{"formula": "C dangling bond (three Si back bonds) near the interface of SiO2 with the polar faces of 4H-SiC", "case": "0.8 Å into the 4H-SiC from interface 2, the C face, (000-1), of 4H-SiC against SiO2, total charge +1, reaction: among the atoms of C-H + H in a bond of the channel, a step that breaks C-H and Si-H and forms C-H and C-Si", "xc": "r2SCAN", "remark": "one path at one site in one model; a more direct path may be much lower; the products have a lower arrangement; only H's modes are counted; the same calculation in HSE06 missed its lab check", "zero-point correction to the forward barrier (with hydrogen) [eV]": -0.107, "zero-point correction to the forward barrier (with deuterium) [eV]": -0.076, "zero-point correction to the reverse barrier (with hydrogen) [eV]": -0.104, "zero-point correction to the reverse barrier (with deuterium) [eV]": -0.074, "zero-point correction to the reaction energy (with hydrogen) [eV]": -0.003, "zero-point correction to the reaction energy (with deuterium) [eV]": -0.002}
{"formula": "reaction Ni(CH2CHCH2)(Cp)* → Ni(CH2CHCH2)* + (Cp)* on Al/Ni-terminated NiAl(110) precovered with 12.8 Al per nm²", "case": "0.94 nm² cell", "xc": "rev-vdW-DF2", "remark": "the barrier may be far too high, as the path may not begin at the reactant's lowest pose; the saddle has no imaginary mode on a rigid slab; DFT didn't follow the whole path", "zero-point correction to the forward barrier [eV]": 0.04}
{"formula": "normally bonded Si-Si pair near the interface between SiO2 and the (001) face of Si0.5Ge0.5 constrained to the Si in-plane lattice parameter", "case": "1.6 Å into the Si0.5Ge0.5 from interface 1, total charge 0, reaction: Si-Si + HCl → Si-Cl + H-Si", "xc": "r2SCAN", "remark": "one path at one site in one model; more than one step, with one saddle converged; only H's modes are counted; not checked against measurements", "zero-point correction to the forward barrier (with hydrogen) [eV]": -0.090, "zero-point correction to the forward barrier (with deuterium) [eV]": -0.064, "zero-point correction to the reverse barrier (with hydrogen) [eV]": -0.096, "zero-point correction to the reverse barrier (with deuterium) [eV]": -0.068, "zero-point correction to the reaction energy (with hydrogen) [eV]": 0.006, "zero-point correction to the reaction energy (with deuterium) [eV]": 0.004}
{"formula": "an N vacancy near the interface of Si3N4 on the polar faces of Al0.25Ga0.75N", "case": "1.5 Å into the amorphous Si3N4 from interface 1, the metal face, (0001), of Al0.25Ga0.75N against Si3N4, total charge +1, reaction: the N vacancy + H2 → 2 H on its cations", "xc": "r2SCAN", "remark": "one path at one site in one model; the bonds that change differ from those named; only H's modes are counted; not checked against measurements", "zero-point correction to the forward barrier (with hydrogen) [eV]": -0.071, "zero-point correction to the forward barrier (with deuterium) [eV]": -0.050, "zero-point correction to the reverse barrier (with hydrogen) [eV]": -0.086, "zero-point correction to the reverse barrier (with deuterium) [eV]": -0.061, "zero-point correction to the reaction energy (with hydrogen) [eV]": 0.015, "zero-point correction to the reaction energy (with deuterium) [eV]": 0.011}
{"formula": "a Ga dangling bond (backed by two As and one O) near the interface of Al2O3 on cation-terminated In0.5Ga0.5As(001)", "case": "0.5 Å into the In0.5Ga0.5As from interface 2, the lower cation-terminated (001) face of In0.5Ga0.5As against Al2O3, total charge 0, reaction: among the atoms of Ga-H + H′2, a step that breaks In-H and H-H and forms Ga-H, In-O and H-H", "xc": "r2SCAN", "remark": "one path at one site in one model; a more direct path may be much lower; the reactants have a lower arrangement; only H's modes are counted; not checked against measurements", "zero-point correction to the forward barrier (with hydrogen) [eV]": 0.010, "zero-point correction to the forward barrier (with deuterium) [eV]": 0.007, "zero-point correction to the reverse barrier (with hydrogen) [eV]": -0.047, "zero-point correction to the reverse barrier (with deuterium) [eV]": -0.033, "zero-point correction to the reaction energy (with hydrogen) [eV]": 0.056, "zero-point correction to the reaction energy (with deuterium) [eV]": 0.040}
{"formula": "regular (non-defect) O atom near the Si4O5N2-on-Si(001) interface", "case": "0.5 Å into the amorphous Si4O5N2 from interface 2, total charge +1, reaction: H in a bond of the channel → H on the interface's O", "xc": "r2SCAN", "remark": "one path at one site in one model; only H's modes are counted; not checked against measurements", "zero-point correction to the forward barrier (with hydrogen) [eV]": -0.084, "zero-point correction to the forward barrier (with deuterium) [eV]": -0.059, "zero-point correction to the reverse barrier (with hydrogen) [eV]": -0.177, "zero-point correction to the reverse barrier (with deuterium) [eV]": -0.125, "zero-point correction to the reaction energy (with hydrogen) [eV]": 0.093, "zero-point correction to the reaction energy (with deuterium) [eV]": 0.066}
{"formula": "Ga DB backed by three N atoms near the GaN(0001)/HfO2 interface", "case": "0.7 Å into the GaN from interface 1, the Ga face, (0001), of GaN against HfO2, total charge 0, reaction: Ga• + NH3 → Ga-NH2 + H", "xc": "r2SCAN", "remark": "one path at one site in one model; the released atom ends up bonded, not free; the products have a lower arrangement; the end differs between HSE06 and r2SCAN; only H's modes are counted, with one too many at the saddle; not checked against measurements", "zero-point correction to the forward barrier (with hydrogen) [eV]": -0.206, "zero-point correction to the forward barrier (with deuterium) [eV]": -0.146, "zero-point correction to the reverse barrier (with hydrogen) [eV]": 0.000, "zero-point correction to the reverse barrier (with deuterium) [eV]": 0.000, "zero-point correction to the reaction energy (with hydrogen) [eV]": -0.206, "zero-point correction to the reaction energy (with deuterium) [eV]": -0.146}
{"formula": "dangling orbital on indium coordinated by two As and one O in the vicinity of the interface that Al2O3 forms with the In-terminated (001) surface of InAs", "case": "0.7 Å into the InAs from interface 2, the lower cation-terminated (001) face of InAs against Al2O3, total charge +1, reaction: In-H → bare In + H in a nearby bond", "xc": "r2SCAN", "remark": "one path at one site in one model; may include a change elsewhere in the stack; only H's modes are counted, with one too many at the saddle; not checked against measurements", "zero-point correction to the forward barrier (with hydrogen) [eV]": -0.025, "zero-point correction to the forward barrier (with deuterium) [eV]": -0.017, "zero-point correction to the reverse barrier (with hydrogen) [eV]": -0.004, "zero-point correction to the reverse barrier (with deuterium) [eV]": -0.003, "zero-point correction to the reaction energy (with hydrogen) [eV]": -0.021, "zero-point correction to the reaction energy (with deuterium) [eV]": -0.015}
{"formula": "germanium dangling bond with two Si back-bonds and one Ge back-bond near the SiO2/Si0.75Ge0.25(001) interface, Si0.75Ge0.25 relaxed", "case": "0.9 Å into the Si0.75Ge0.25 from interface 1, total charge 0, reaction: Ge-H → bare Ge + H in a nearby bond", "xc": "r2SCAN", "remark": "one path at one site in one model; the products have a lower arrangement; only H's modes are counted, with one too many at the saddle; the same calculation in HSE06 missed its lab check", "zero-point correction to the forward barrier (with hydrogen) [eV]": -0.018, "zero-point correction to the forward barrier (with deuterium) [eV]": -0.013, "zero-point correction to the reverse barrier (with hydrogen) [eV]": -0.028, "zero-point correction to the reverse barrier (with deuterium) [eV]": -0.020, "zero-point correction to the reaction energy (with hydrogen) [eV]": 0.010, "zero-point correction to the reaction energy (with deuterium) [eV]": 0.007}
{"formula": "a Si dangling bond (backed by two Si and one O) near the interface of HfO2 on Si(001)", "case": "0.4 Å into the Si from interface 1, the upper (001) face of Si against HfO2, total charge +1, reaction: Si-H → bare Si + H in a nearby bond", "xc": "r2SCAN", "remark": "one path at one site in one model; only H's modes are counted; the same calculation in HSE06 missed its lab check", "zero-point correction to the forward barrier (with hydrogen) [eV]": -0.072, "zero-point correction to the forward barrier (with deuterium) [eV]": -0.051, "zero-point correction to the reverse barrier (with hydrogen) [eV]": -0.055, "zero-point correction to the reverse barrier (with deuterium) [eV]": -0.039, "zero-point correction to the reaction energy (with hydrogen) [eV]": -0.017, "zero-point correction to the reaction energy (with deuterium) [eV]": -0.012}
{"formula": "vacant O site near the interface of SiO2 on both polar faces of Al0.25Ga0.75N", "case": "1.4 Å into the amorphous SiO2 from interface 1, the metal face, (0001), of Al0.25Ga0.75N against SiO2, total charge +1, reaction: H in the O vacancy → the vacancy + H on a nearby anion", "xc": "r2SCAN", "remark": "one path at one site in one model; the products have a lower arrangement; only H's modes are counted; not checked against measurements", "zero-point correction to the forward barrier (with hydrogen) [eV]": -0.088, "zero-point correction to the forward barrier (with deuterium) [eV]": -0.062, "zero-point correction to the reverse barrier (with hydrogen) [eV]": -0.165, "zero-point correction to the reverse barrier (with deuterium) [eV]": -0.117, "zero-point correction to the reaction energy (with hydrogen) [eV]": 0.077, "zero-point correction to the reaction energy (with deuterium) [eV]": 0.055}
{"formula": "a regular Si-O bond near the interface of nitrided SiO2 on Si(001)", "case": "0.9 Å into the amorphous SiO2 from interface 1, total charge 0, reaction: among the atoms of Si-O + H2O, a step that breaks O-H and forms Si-O and O-H", "xc": "r2SCAN", "remark": "one path at one site in one model; a more direct path may be much lower; a higher saddle may be missing; the reactants have a lower arrangement; only H's modes are counted, with one too many at the saddle; not checked against measurements", "zero-point correction to the forward barrier (with hydrogen) [eV]": -0.023, "zero-point correction to the forward barrier (with deuterium) [eV]": -0.017, "zero-point correction to the reverse barrier (with hydrogen) [eV]": -0.021, "zero-point correction to the reverse barrier (with deuterium) [eV]": -0.015, "zero-point correction to the reaction energy (with hydrogen) [eV]": -0.002, "zero-point correction to the reaction energy (with deuterium) [eV]": -0.001}